PBEsol predicts that GeSi3 (P3m1, no. 156) (on the lattice of SnSi3) has a calculated E_g of 0.32 eV.

In experiments on Nb2Ru3 (phase not stated), the band gap is 0 eV (a metal, no gap). LDA predicts that the Nb-Ru compound Nb2Ru3 (I4/mmm, no. 139) has a calculated E_g of 0.00 eV.

HSE06 predicts that the Ir-Ag-Zn-Ga compound IrAgZnGa (F-43m, no. 216) has a calculated E_g of 0.00 eV.

HSEsol gives the Zn-Zr-In compound ZnZr4In5 (P4/mmm, no. 123) a calculated E_g of 0.00 eV.

HSE12 gives TiTa2Mo5 (I4/mmm) (+1.6% uniaxial strain along [110]) a calculated E_g of 0.00 eV.

HSE06 predicts that the indium thallium fluoride InTlF6 (R-3, no. 148) (on the lattice of InRhF6) has a calculated E_g of 4.89 eV.

When CuN3 (I41/a) at ambient pressure is measured, the band gap is 4.17 eV. rev-vdW-DF2 gives copper(I) azide (I4_1/amd, no. 141) (at 2 GPa) a calculated E_g of 0.79 eV.

WC predicts that B2SbAs (P3m1) has a calculated E_g of 0.53 eV.

HSE06 gives the copper cadmium oxide Cu2CdO4 (I4_1/a, no. 88) (-1.5% biaxial strain in the (001) plane) (remark: doubtful: two programs disagree under PBEsol) a calculated E_g of 1.72 eV.

HSE06 predicts that SrIn2SnO6 (R-3) has a calculated E_g of 3.93 eV.

HISS+SOC gives the Ta-Pd-Au compound Ta2Pd3Au4 (C2/m, no. 12) a calculated E_g of 0.00 eV.

CAM-B3LYP gives the zirconium tin sulfide Zr2SnS6 (P-3m1, no. 164) (-3.6% biaxial strain in the (0001) plane, other dimensions held) a calculated E_g of 4.01 eV.

HSE06 predicts that the strontium zirconium platinum oxide Sr2ZrPtO6 (I4/m, no. 87) has a calculated E_g of 3.36 eV.

HISS gives the La-Rh-Fe-Bi compound La2Rh4FeBi3 (P-4m2, no. 115) (remark: not the ground state) a calculated E_g of 0.00 eV.

LDA gives silicon tetrachloride (I-43m, no. 217) (at 1 GPa) a calculated E_g of 5.22 eV.

optB88-vdW gives SrCaY4O8 (Amm2) (-1.2% biaxial strain in the (001) plane) a calculated E_g of 3.06 eV.